YSi2NbO8 [I-4m2] by r2SCAN (remark: without LO-TO splitting) → highest-frequency Γ mode without LO–TO splitting 1068 cm-1